Task: estimate the HSE06-D3(BJ)//r2SCAN+rVV10 result for the reaction C2H5O* + H* → EtOH at a full inhibitor layer of ethanol (bound by EtOH + OH* → C2H5O* + H2O; 3.4 per nm²) on W native oxide, modeled as a-WO<sub>3</sub> with 4.1 OH/nm² (surface cell area 1.46 nm²) (remark: r2SCAN+rVV10 missed its lab check on layers' densities and losses; may be too low, as electrons probably enter the slab's coarsely sampled conduction band; one patch of a glass that a learned potential made).
Answer: activation barrier 0.30 eV, reaction energy (to the adsorbed products) 0.23 eV, reaction energy (to the separated products) 2.03 eV and desorption energy of the gaseous product 1.80 eV